First-principles data

| compound | case | functional | WBI of the Si–N bond to the leaving group | IAO partial charge of the central Si [e] | IAO charge q(N) of the leaving atom [e] |
|---|---|---|---|---|---|
| the fourth intermediate in the aqueous cleavage of the Si-N bond of Si(NH2)F2-NHSiH3 (a cluster model of silicon nitride) by H3PO4 | 3 further explicit waters, etchant at 1 mol/L, associative path; at this point: adduct | ωB97M-V/SMD//B3LYP-D4 | 0.45 | 1.88 | -0.92 |